Task: estimate the PBEsol on r²SCAN geometries result for Mn migration by the vacancy mechanism in NbB2 (space group P6/mmm) (on Nb's site, paired with a vacancy of Nb).
Answer: magnetic moment of Mn (at the transition state) 1.71 μB